Task: estimate the vdW-DF-cx result for AgBr (silver monobromide) in P4/nmm.
Answer: formation energy -0.24 eV per atom
As measured, AgBr (bromargyrite, Fm-3m) has a formation enthalpy of -0.5203 eV/atom (298 K).